First-principles data

| compound | symmetry | method | magnetic moment [Bohr magnetons per atom] |
|---|---|---|---|
| VBa2N3 | P-1, no. 2 | r2SCAN+rVV10 | 0.00 |